amorphous In-Zn oxide (In:Zn = 2:1), In atom (bonded to 5 O at 2.05 to 2.28 Å), defect-free, quenched sample 1 by LAK on r²SCAN geometries (remark: such values missed their lab check, which had only other elements; a learned potential made the glass) → quadrupole coupling C_Q of ¹¹⁵In -222 MHz
a-InGaZnO4 model prepared by cooling at 270 K/ps, In atom (bonded to 4 O; 3.14 Å from the defect) at an O vacancy holding one H (charge +1; as H on metal; the missing O was bonded to 2 In and 2 Ga; nearest metals Ga at 1.8 Å, In at 2.1 Å, Ga at 2.3 Å, In at 2.5 Å and In at 3.6 Å) by LAK on r²SCAN geometries (remark: such values missed their lab check, which had only other elements; a learned potential made the glass) → quadrupole coupling C_Q of ¹¹⁵In 166 MHz
a-In–Ga–Zn–O with cation ratio In:Ga:Zn = 2:2:1, In atom (bonded to 6 O at 2.13 to 2.59 Å), no defects, quench #8 by r²SCAN with semicore states (remark: such values missed their lab check, which had only other elements; a learned potential made the glass) → quadrupole coupling C_Q of ¹¹⁵In 200 MHz
a-In–Ga–Zn–O with cation ratio In:Ga:Zn = 10:1:1, In atom (bonded to 6 O at 2.08 to 2.38 Å), no defects, quench #4 by r²SCAN with semicore states (remark: such values missed their lab check, which had only other elements; a learned potential made the glass; the sign means little, as η is near 1) → quadrupole coupling C_Q of ¹¹⁵In 164 MHz
a-In–Ga–Zn–O with cation ratio In:Ga:Zn = 4:1:1, In atom (bonded to 5 O; 3.60 Å from the defect) at interstitial H (charge -1; as H on metal; nearest metals In at 1.8 Å, In at 2.5 Å, In at 2.9 Å, Zn at 3.3 Å and Zn at 3.5 Å) by DFT-r2SCAN (remark: such values missed their lab check, which had only other elements; a learned potential made the glass; usually not the lowest form at this charge; includes a lasting rearrangement of the glass) → quadrupole coupling C_Q of ¹¹⁵In -282 MHz, field-gradient asymmetry η 0.61
a-In–Ga–Zn–O with cation ratio In:Ga:Zn = 3:1:2, In atom (neighbours O at 2.07, 2.11, 2.11 and 2.16 Å; nearest metal Zn at 3.16 Å; 2.31 Å from the defect) at an O vacancy (charge +2; the missing O was bonded to 3 In and 1 Ga; nearest metals Ga at 2.2 Å, In at 2.3 Å, In at 2.4 Å, In at 2.5 Å and Zn at 3.2 Å) by DFT-r2SCAN (remark: such values missed their lab check, which had only other elements; a learned potential made the glass) → quadrupole coupling C_Q of ¹¹⁵In 388 MHz, field-gradient asymmetry η 0.65
amorphous In-Ga-Zn oxide (In:Ga:Zn = 4:2:3), In atom (bonded to 5 O; 3.09 Å from the defect) at an O vacancy holding one H (charge +1; as H on metal; the missing O was bonded to 3 In and 1 Zn; nearest metals In at 1.9 Å, Zn at 2.0 Å, In at 2.5 Å, In at 3.1 Å and Zn at 3.5 Å) by HSE06 on r²SCAN geometries (remark: such values missed their lab check, which had only other elements; a learned potential made the glass) → quadrupole coupling C_Q of ¹¹⁵In -311 MHz
a-In–Ga–Zn–O with cation ratio In:Ga:Zn = 2:1:1, In atom (bonded to 6 O at 2.04 to 2.34 Å), no defects, quench #4 by r²SCAN with semicore states (remark: such values missed their lab check, which had only other elements; a learned potential made the glass; the sign means little, as η is near 1) → quadrupole coupling C_Q of ¹¹⁵In 169 MHz
a-In–Ga–Zn–O with cation ratio In:Ga:Zn = 1:1:2, In atom (with a share of the trapped electrons; neighbours O at 2.10, 2.15, 2.19 and 2.31 Å; nearest metal In at 2.80 Å; 2.64 Å from the defect) at interstitial H (charge -1; as a hydroxyl; nearest metals Ga at 2.4 Å, In at 2.6 Å, Zn at 2.9 Å, Ga at 3.1 Å and Ga at 3.3 Å) by HSE06 on r²SCAN geometries (remark: such values missed their lab check, which had only other elements; a learned potential made the glass; metals trap two of the electrons, and in HSE06 such forms are almost never as stable as charge +1; includes a lasting rearrangement of the glass) → quadrupole coupling C_Q of ¹¹⁵In -202 MHz, field-gradient asymmetry η 0.81
a-In–Ga–Zn–O with cation ratio In:Ga:Zn = 1:2:1, In atom (with a share of the trapped electrons; neighbours O at 2.12, 2.17, 2.26 and 2.28 Å; nearest metal Ga at 2.64 Å; 1.74 Å from the defect) at an O vacancy (charge 0; the missing O was bonded to 1 In and 2 Ga; nearest metals Ga at 1.4 Å, In at 1.7 Å, Ga at 2.9 Å, Zn at 3.3 Å and Ga at 3.4 Å) by HSE06 on r²SCAN geometries (remark: such values missed their lab check, which had only other elements; a learned potential made the glass) → quadrupole coupling C_Q of ¹¹⁵In -365 MHz, field-gradient asymmetry η 0.36
amorphous ternary oxide containing indium and gallium in a mole ratio of 3 to 1, In atom (bonded to 6 O at 2.14 to 2.29 Å), no defects, quench #3 by LAK on r²SCAN geometries (remark: such values missed their lab check, which had only other elements; a learned potential made the glass) → quadrupole coupling C_Q of ¹¹⁵In -170 MHz
a-In–Ga–Zn–O with cation ratio In:Ga:Zn = 5:1:3, In atom (bonded to 5 O; 3.65 Å from the defect) at an O vacancy (charge 0; the missing O was bonded to 3 In and 1 Zn; nearest metals Zn at 1.6 Å, In at 2.0 Å, In at 2.2 Å, In at 2.4 Å and In at 3.6 Å) by LAK on r²SCAN geometries (remark: such values missed their lab check, which had only other elements; a learned potential made the glass; it may ionize in a larger cell) → quadrupole coupling C_Q of ¹¹⁵In -348 MHz